Calculated properties

CuRb2Br3Cl (Amm2) by GGA-PBEsol (remark: not the ground state) => net magnetic moment μ 0.13 μB/atom
ordered VSe1.5Te0.5 (P-6m2) by PBEsol+SOC => net magnetic moment μ 0.31 μB/atom